crystal  symmetry  system  theory  outer atoms move out from slab middle (Fe) [Å]  outer atoms move out from slab middle (O) [Å]
grattarolaite (Fe₃O₇P)  R3m, #160  (11-20) face, half a plane of FeO termination above half a plane of FeO and O  r2SCAN+U  -0.77  0.05